Computed values

CsLuInAsTe2 (Cmcm) by r2SCAN+rVV10 => calculated energy gap 1.07 eV
VAs (vanadium monoarsenide) (#63) by r²SCAN => total magnetic moment per atom 0.00 μB/atom
LiLu2O2N (P-3m1) by r²SCAN => r2SCAN electronic dielectric constant 4.96
zinc blende GeSi by r²SCAN => constant-volume dP/dT at 300 K calculated with the r2SCAN functional 1.13 MPa/K
PdK2H4 (#139) by r2SCAN+rVV10 => theoretical density 2.49 g/cm³, energy above the lowest-energy combination of other phases -27 meV/atom, cohesion energy 2.58 eV/atom
Sn3AgBa (#107) by linear response in PBEsol => electron-phonon coupling strength 0.32
Rb6CdBr8F32 (P222) by r2SCAN+rVV10 => theoretical density 3.63 g/cm³, energy above the lowest-energy combination of other phases 21 meV/atom, cohesion energy 2.66 eV/atom
ZnBa2O2Br2 (#12) by DD-r2SCANH with spin-orbit coupling => excess of the smallest direct bandgap over the fundamental bandgap at the DD-r2SCANH level 0.00 eV
In2SbTe2 (#139) by r²SCAN => enthalpy of formation -0.29 eV/atom
rhombohedral lead(II) zirconate (#160) by r²SCAN => dh 10.4 pC/N, algebraically smallest principal piezoelectric strain constant under a polar-axis field 2.7 pC/N, max. piezoelectric shear coefficient d_shear 73.0 pC/N, highest piezoelectric coupling k² for thickness-shear vibration 33.6 %
Li2ZnCl4 (lithium zinc chloride) (#121) by r²SCAN => calculated energy gap 5.58 eV
Sn4SrTe5 (#87) by r2SCAN+rVV10 => calculated energy gap 0.75 eV
AlO(OH) (Pmn21) by r²SCAN => algebraically smallest principal piezoelectric strain constant under a polar-axis field -0.9 pC/N, highest piezoelectric coupling k² for thickness-shear vibration 4.4 %, largest transverse piezoelectric stress coefficient e31,f of a film clamped in plane 0.95 C m⁻², highest thin-film figure of merit for energy harvesting (e31,f²/ε) 7.7 GPa
ScVNi6 (P63/mmc) by r²SCAN => r.m.s. velocity on the Fermi surface 2.28 10⁵ m/s
Li5Tl2 (R-3m) by r²SCAN => theoretical density 5.68 g/cm³, energy above the lowest-energy combination of other phases -2 meV/atom, cohesion energy 1.99 eV/atom, density of states at the Fermi energy 0.33 per eV per atom
BaCs3SbTe (#187) by HSE => calculated energy gap 1.65 eV